Computed values

| crystal | space group | case | theory | remark | energy of substitution [eV] |
|---|---|---|---|---|---|
| Sc₄C₂SbP | P6̄m2, #187 | tin substitutional on antimony, 1 in 4 | PBEsol | doubtful | 0.2 |
| Mo₃Ge₄Si₂ | C2/m, #12 | arsenic substitutional on germanium (next to 3 Ge, 5 Mo and 2 Si), 1 in 12 | PET-OMAD-S (machine-learned potential) | - | 0.2 |
| η-Ti₄Cu₂O | - | indium substitutional on copper, 1 in 8 | LDA | doubtful: it includes the strain energy of another functional's geometry | 0.7 |
| α-Sr2VO4 | I4/mmm | Gd substituting for V, 1 in 5 | BEEF-vdW | doubtful: it includes the strain energy of another functional's geometry | -0.4 |